SiHF3(ads) → SiHF2(ads) + F(ads) on the Rh(100) surface
functional: RPBE//rev-vdW-DF2
remark: not checked against measurements
reaction energy for separately adsorbed reactants and products: 0.73 eV